* reaction CHCH2CCCHCHC* + O* → CHCHCCCHCHC* + OH* on the Ir(211) surface: optB88-vdW//rev-vdW-DF2 (remark: the same calculation in rev-vdW-DF2 missed its lab check) activation barrier from reactants adsorbed at infinite separation 0.94 eV
* step RuCl2* + H* → RuCl* + HCl* on the Ru/Si-terminated (110) facet of RuSi in the CsCl structure: optB88-vdW//rev-vdW-DF2 (remark: the same calculation in rev-vdW-DF2 missed its lab check) activation barrier from reactants adsorbed at infinite separation 1.54 eV
* the reaction Me-amd* + HI* → HMe-amd* + I* on Rh(111), HMe-amd: N,N'-dimethylacetamidine, Me-amd: N,N'-dimethylacetamidinate: optB88-vdW//rev-vdW-DF2 (remark: the same calculation in rev-vdW-DF2 missed its lab check) activation barrier from reactants adsorbed at infinite separation 0.23 eV
* surface step TiH(CH3)Cl2* + H* ⟶ Ti(CH3)Cl2* + H2* on Al3Ti(110) terminated by Al: r2SCAN+rVV10//rev-vdW-DF2 (remark: the same calculation in rev-vdW-DF2 missed its lab check; the saddle is only one stage's, and another may be higher; DFT didn't follow the whole path) activation barrier from reactants adsorbed at infinite separation 0.97 eV
* reaction hfac* + HI* → Hhfac* + I* on Ru(0001), Hhfac: hexafluoroacetylacetone (enol), hfac: hexafluoroacetylacetonate: optB88-vdW//rev-vdW-DF2 (remark: the same calculation in rev-vdW-DF2 missed its lab check; a lower minimum lies just before the saddle; the top lies below the separated reactants or products) activation barrier from reactants adsorbed at infinite separation -0.23 eV
* reaction CH3CH(CH2)NC(CH3)O* + O* → CH3CH(CH)NC(CH3)O* + OH* on the Co(0001) surface: r2SCAN+rVV10//rev-vdW-DF2 (remark: the same calculation in rev-vdW-DF2 missed its lab check) activation barrier from reactants adsorbed at infinite separation 1.11 eV
* reaction of adsorbed Al(CH3CH(CH2)CH3)3 with adsorbed TiBr4 to form adsorbed Al(CH3CH(CH2)CH3)3Br and TiBr3 on the Al-terminated (110) surface of γ-TiAl: RPBE//rev-vdW-DF2 (remark: may include the slab's own magnetism; the saddle is only one stage's, and another may be higher; DFT didn't follow the whole path) activation barrier from reactants adsorbed at infinite separation 0.36 eV
* cyclo[CCHCHCHCHCH]* + O* → cyclo[CCHCHCCHCH]* + OH* on W(110): rev-vdW-DF2 (remark: this method missed its lab check) activation barrier from reactants adsorbed at infinite separation 1.58 eV
* the reaction acac* + O* → CH3C(O)CHC(CH2)O* + OH* on Mo(111), acac: acetylacetonate: optB88-vdW//rev-vdW-DF2 (remark: the same calculation in rev-vdW-DF2 missed its lab check) activation barrier from reactants adsorbed at infinite separation 0.84 eV
* Langmuir–Hinshelwood step Si2H6* + Br* → SiH3SiH2* + HBr* on the Si-terminated (10-11) plane of hexagonal-phase MoSi2: r2SCAN+rVV10//rev-vdW-DF2 (remark: the same calculation in rev-vdW-DF2 missed its lab check; the surface itself rearranges) activation barrier from reactants adsorbed at infinite separation 1.69 eV
* the reaction NH3* + F* → NH2* + HF* on Al/Co-terminated CoAl(110): r2SCAN+rVV10//rev-vdW-DF2 (remark: the same calculation in rev-vdW-DF2 missed its lab check; a lower minimum lies just before the saddle; the slab's lower magnetic state isn't used) activation barrier from reactants adsorbed at infinite separation 1.32 eV
* reaction CH2C* + O* → CHC* + OH* on the Cu(111) surface: optB88-vdW//rev-vdW-DF2 (remark: the same calculation in rev-vdW-DF2 missed its lab check) activation barrier from reactants adsorbed at infinite separation 0.79 eV
* adsorbed SiH4 + adsorbed Br → adsorbed SiH3 + adsorbed HBr on Si-terminated tetragonal WSi2(112): optB88-vdW//rev-vdW-DF2 (remark: the same calculation in rev-vdW-DF2 missed its lab check) activation barrier from reactants adsorbed at infinite separation 1.43 eV
* surface step MoF5* + H* ⟶ MoF4* + HF* on Mo3Si(110) terminated by Si: optB88-vdW//rev-vdW-DF2 (remark: the same calculation in rev-vdW-DF2 missed its lab check; a lower path, on which other bonds change too, may exist) activation barrier from reactants adsorbed at infinite separation 1.24 eV
* reaction of adsorbed NH3 with adsorbed F to form adsorbed NH2 and HF on the N-terminated (10-11) surface of ε-TaN: rev-vdW-DF2 (remark: this method missed its lab check; the saddle has no imaginary mode on a rigid slab; a reactant or product has no intact minimum) activation barrier from reactants adsorbed at infinite separation 2.02 eV
* RuCl4(a) + Al(a) → RuCl3(a) + AlCl(a) on RuAl(100) (Al-terminated): RPBE//rev-vdW-DF2 (remark: the saddle is only one stage's, and another may be higher; DFT didn't follow the whole path) activation barrier from reactants adsorbed at infinite separation 0.61 eV
* the reaction H2* + Cl* → HCl* + H* on Si-terminated MnP-type RhSi(011) (axes b < a < c): rev-vdW-DF2 (remark: this method missed its lab check) activation barrier from reactants adsorbed at infinite separation 1.01 eV
* conversion of Mo(NH2)(OH)* and H* to Mo(NH2)* and H2O* on the mixed Mo–N termination of β-Mo2N(001): RPBE//rev-vdW-DF2 (remark: the program warned about an electronic state; a much lower path may exist) activation barrier from reactants adsorbed at infinite separation 2.39 eV
* the reaction dmap* + CH3OH* → Hdmap* + CH3O* on Ni(111), Hdmap: 1-dimethylamino-2-propanol, dmap: 1-dimethylamino-2-propoxide: optB88-vdW//rev-vdW-DF2 (remark: the same calculation in rev-vdW-DF2 missed its lab check) activation barrier from reactants adsorbed at infinite separation 0.43 eV
* Langmuir–Hinshelwood step F* + NH3* → NH2* + HF* over silicon-terminated C49-TiSi2(021) (a < c < b cell): optB88-vdW//rev-vdW-DF2 (remark: the same calculation in rev-vdW-DF2 missed its lab check) activation barrier from reactants adsorbed at infinite separation 0.96 eV
* reaction Co(tmeda)Cl2* + SiCl3* → Co(tmeda)Cl* + SiCl4* on Si-terminated CoSi2(111), tmeda: tetramethylethylenediamine: optB88-vdW//rev-vdW-DF2 (remark: the same calculation in rev-vdW-DF2 missed its lab check; close to its periodic image, so may depend on the cell's size; further bonds break past the saddle) activation barrier from reactants adsorbed at infinite separation 0.12 eV
* the reaction Ir(acac)(CO)2* + H* → Ir(CO)2* + Hacac* on Al/Ir-terminated IrAl(110), Hacac: acetylacetone (enol), acac: acetylacetonate: optB88-vdW//rev-vdW-DF2 (remark: the same calculation in rev-vdW-DF2 missed its lab check; the saddle is only one stage's, and another may be higher; DFT didn't follow the whole path) activation barrier from reactants adsorbed at infinite separation 1.46 eV
* reaction of adsorbed NiCl2 with adsorbed Al to form adsorbed AlCl and adsorbed NiCl on Al/Ni-terminated NiAl(110): r2SCAN+rVV10//rev-vdW-DF2 (remark: the same calculation in rev-vdW-DF2 missed its lab check; a lower minimum lies just before the saddle) activation barrier from reactants adsorbed at infinite separation 0.04 eV
* the reaction SiCl* + H* → HCl* + Si* on Si-terminated TaSi2(10-12): r2SCAN+rVV10//rev-vdW-DF2 (remark: the same calculation in rev-vdW-DF2 missed its lab check) activation barrier from reactants adsorbed at infinite separation 1.99 eV